Calculated properties

Formula	Symmetry	Case	Functional	Remark	Result
VZrPt2S8	P3m1	at 1 GPa	rev-vdW-DF2	-	net magnetization 0.09 Bohr magnetons per atom
TiVN<sub>2</sub>	R-3m, rhombohedral	ε<sub>biax</sub> = -0.75% in the (0001) plane	DFT (r2SCAN)	-	lattice parameter a 2.935 angstrom; unit cell dimension c 28.95 angstrom; density ρ 5.849 g/cc; mean nearest-neighbour distance 2.070 angstrom; minimum first-shell distance around N 2.051 angstrom; largest N–ligand distance in the first coordination shell 2.113 angstrom
PtAu<sub>2</sub>Cu<sub>4</sub>	Cmmm, orthorhombic	-	MS1	-	cell volume per atom 13.8 Å3/atom
CoFe<sub>8</sub>Pt<sub>3</sub>	P2/m, monoclinic	-	DFT-PBEsol	-	lattice parameter a 5.156 angstrom; b 3.683 angstrom; unit cell dimension c 8.163 angstrom; density ρ 12.27 g/cc; mean nearest-neighbour distance 2.548 angstrom; β (conventional cell) 107.7 deg
HfTi<sub>2</sub>SSe<sub>5</sub>	P3m1, trigonal	-	rev-vdW-DF2	-	density of states N(E) averaged over approximately E<sub>F</sub> ± 0.2 eV 0.267 states/eV per atom
Cu4Mg2SiGeS8	Amm2	-	DFT-PBEsol	-	electron effective mass m* 0.24 m0
Hf<sub>5</sub>IrGa<sub>2</sub>	I4/mmm, tetragonal	-	hybrid DFT (HSE06)	-	formation energy per atom -0.38 eV per atom
W<sub>2</sub>MoS<sub>4</sub>Te<sub>2</sub>	Cm, monoclinic	under uniaxial strain of -2% in the [010] direction	r²SCAN+rVV10	-	calculated smallest direct gap 1.432 eV
GaAl5P4As2	Cm	-	DFT (LDA)	-	cell volume per atom 20.7 Å3/atom
Co6AlGa	P4/mmm	-	DFT-PBEsol	-	cell volume per atom 10.9 Å3/atom
Ru<sub>5</sub>Pt<sub>2</sub>Ni	R-3m, rhombohedral	-	DFT-PBEsol	-	cell volume per atom 13.8 Å3/atom
Y2InGa2N5	I4mm	on the lattice of Sc2InGa2N5	DFT-PBEsol	-	median energy of optical transitions 5.305 eV
Hf<sub>5</sub>MoCo<sub>4</sub>	P4/mmm, tetragonal	shear strain of +4.5% between the [100] and [001] directions	v2-sregTM	-	density of states N(E) averaged over approximately E<sub>F</sub> ± 0.2 eV 0.664 states/eV per atom; electron spin polarization in an energy window around E<sub>F</sub> 35.64 %; maximum local spin moment 1.213 μB
SnTe2	P-6m2	-	DFT-PBEsol	doubtful	density of states N(E) averaged over approximately E<sub>F</sub> ± 0.4 eV 0.574 states/eV per atom
MnIr<sub>2</sub>Ga<sub>4</sub>	R-3m, rhombohedral	-	vdW-DF-cx	-	net magnetization 0.44 Bohr magnetons per atom
CuAuInAlTe4	I-4	+1.6% biaxial strain in the (110) plane, other dimensions held	r²SCAN+rVV10+SOC	-	strain energy E<sub>s</sub> 5.801 meV atom⁻¹; average of the two in-plane principal stresses (tension taken as positive) 1.892 GPa
Hf<sub>6</sub>GeAs<sub>2</sub>	P3, trigonal	-	DFT (r2SCAN)	-	lattice parameter a 7.225 angstrom; unit cell dimension c 7.596 angstrom; density ρ 12.51 g/cc; mean nearest-neighbour distance 2.748 angstrom
LuLi<sub>4</sub>	I4/m, tetragonal	-	DFT (r2SCAN)	-	density ρ 3.077 g/cc; mean nearest-neighbour distance 2.975 angstrom; lattice parameter a 8.128 angstrom; unit cell dimension c 3.312 angstrom; average nearest-neighbor distance at the 12-coordinate Li site 3.141 angstrom
CuMoF<sub>6</sub>	P-3, trigonal	-	DFT (r2SCAN)	doubtful	net magnetization 0.17 Bohr magnetons per atom
RuAl3	P63/mmc	+2% biaxial strain in the (11-20) plane, other dimensions held	vdW-DF3-opt2	-	density of states N(E) averaged over approximately E<sub>F</sub> ± 0.2 eV 0.261 states/eV per atom
Na<sub>2</sub>InAlTe<sub>4</sub>	I-4, tetragonal	-	PET-OMat-S (machine-learned potential)	doubtful: it relaxed to a cell whose proportions differ from the given one's by over 8%; without LO-TO splitting	highest Γ-point phonon frequency 300 cm⁻¹
Sb4GaAs5	I-4	on the lattice of In4GaAs5	hybrid DFT (HSE06)	-	calculated E<sub>gap</sub> 0.00 eV
stannite-type Cu2HgSnTe4	-	-	PBEsol+D3(BJ)	doubtful: it includes the strain energy of another functional's geometry	formation energy per atom -0.03 eV per atom
Nb<sub>3</sub>InO<sub>9</sub>	P6mm, hexagonal	-	DFT-PBEsol	-	formation energy per atom -2.20 eV per atom